Simulation summary

According to HSE03, HfTi2N (Cmmm) (remark: without LO-TO splitting) has a highest optical phonon frequency at Γ of 652 cm^-1.